Calculated properties

Crystal  Symmetry  Case  Functional  Remark  Result
In2Ga2PSb3  P3m1  neutral phosphorus antisite on the indium site (next to 4 Sb), 32-atom cell, μ_i = μ_i(pure element)  PET-OMAD-S+D3(BJ) (machine-learned potential)  -  defect formation energy 1.0 eV
TaNiGe(001) slab  Pnma  7.1 Å thick  r2SCAN+rVV10  -  work function 4.4 eV
La3Mn2Sb3O14  R-3m  antimony-site tin, site fraction 1/6  DFT (r2SCAN)  -  calculated widest gap near the Fermi level 0.782 eV; calculated gap between filled and empty levels 0.000 eV
CrGaSe3  P21/m  -  HISS  -  hole mass (harmonic mean over directions) 0.463 m_e; largest spin moment on one atom 3.184 μB
rock salt ScS  -  scandium-site chromium, site fraction 1/16  DFT-PBEsol  doubtful: two programs disagree under PBEsol  substitution energy 3.2 eV
YAgS2  C2/m  -  DFT (LDA)  -  mean electron mass 0.90 electron masses
NbV5Fe2  I4/mmm  -  DFT-PBEsol  -  calculated band gap 0.0 eV
MgSeO4(100) slab  I-4  8.1 Å thick  DFT (r2SCAN)  -  surface energy 0.3 J/m²
PbGeSn4S4TeSe  Cm  -  DFT (r2SCAN)  -  calculated band gap 0.9 eV
InSeS  P21/c  indium-site cadmium, site fraction 1/8  DFT (r2SCAN)  -  substitution energy 1.1 eV
K3LaBr6(11-20) slab  R-3  16.5 Å thick  DFT-PBEsol  -  electron affinity 3.0 eV
Ba4Sr3Ca2(100) slab  C2/m  9.0 Å thick  hybrid DFT (HSE06)  doubtful: it includes the strain energy of another functional's geometry  surface energy 0.4 J/m²